Computed values

When a single Cu adatom at a close-packed step on Cu(100) with Mg in every other edge site is calculated with r2SCAN+rVV10 (remark: this method missed its lab check on metal adatoms; the adatom is metastable, as it's lower once it enters or rearranges the surface; the added element's arrangement is assumed), the adsorption energy at the step's foot, from the free atom (negative if bound) is -3.993 eV.